{"formula": "ThZrTiO₆", "sg": "Cm, No. 8", "case": "(010) surface, slab thickness = 7.8 Å", "xc": "HISS", "calculated VBM–CBM gap [eV]": 5.86}